| formula | space group | case | method | result |
|---|---|---|---|---|
| Pt4NiCu3 | No. 123 | -1.5% uniaxial strain parallel to [100] | DFT (PBEsol) | average volume per atom 13.1 Å³/atom |
| Ta2SnO6 | No. 12 | -2.4% biaxial strain parallel to (001), zero out-of-plane strain | DFT (PBEsol) | calculated direct band gap 2.308 eV |